First-principles data

HSE06 on r2SCAN geometries gives a Ga atom (bonded to 4 O; 2.98 Å from the defect) at an O vacancy holding one H (charge -1; as H on metal; the missing O was bonded to 2 In, 1 Ga and 1 Zn; nearest metals In at 1.3 Å, In at 2.1 Å, Ga at 2.3 Å, Zn at 2.7 Å and Ga at 3.4 Å) in amorphous InGaZnO4 (cooled at 3 K/ps) (remark: such values missed their lab check; a learned potential made the glass; metals trap two of the electrons, and in HSE06 such forms are almost never as stable as charge +1) a NQCC C_Q for Ga-71 of -23.0 MHz.
LAK on r2SCAN geometries predicts that a Ga atom (bonded to 4 O at 1.79 to 1.91 Å) in glassy Ga2O3 (defect-free, quenched sample 1) (remark: such values missed their lab check; a learned potential made the glass) has a NQCC C_Q for Ga-71 of 21.3 MHz.